Substitutional manganese on the molybdenum site in Zr3MoSi2 [Pmc2_1, orthorhombic] (site fraction 1/4) was studied in r2SCAN, where its electronic density of states near the Fermi level (within about 0.4 eV) equals 0.653 states/eV per atom, its DOS spin polarization near E_F equals 2.55 %, its total spin magnetic moment of the cell equals 0.903 μB and its maximum local spin moment equals 3.479 μB.
Within HSE06, KTlAu2Te2 [P-3m1, trigonal] is found to have an electronic density of states near the Fermi level (within about 0.4 eV) of 0.046 states/eV per atom.